DFT results

wurtzite aluminum nitride, Hf–Ge defect pair (Hf_{Al}–Ge_{Al}), charge -1, spin 1/2, about Cs symmetry, nucleus: Al with 4 N at 1.88 to 1.90 Å, 5.3 Å from the atom with the most spin, mean of 2 alike by hybrid DFT (HSE06) (remark: the isotropic part lacks core polarization) => smallest-magnitude principal value of the ²⁷Al hyperfine tensor 9.24 MHz, aluminum-27 A-tensor principal value ranked second by magnitude 9.27 MHz, aluminum-27 A-tensor principal value with the largest magnitude 11.4 MHz
the aqueous cleavage of the Si-N bond of Si(NHSiH3)(NH2)2-NHSiH3 (a cluster model of silicon nitride) by two HF, 3 further explicit waters, etchant at 1 mol/L, its parts already together, associative path by ωB97M-V/SMD//B3LYP-D4 (remark: this method missed its lab check; probably overstates the barrier, as another protonated group would leave first; ωB97M-V's Si-N barriers are far below those from measured etch rates) => ΔG‡ at 25 °C (maximum rise in G from the reactants or any prior minimum) 45.0 kJ mol⁻¹, per-bond log10 TST rate (rate in s⁻¹) for 1 M preassociated etchant at T = 25 °C 4.9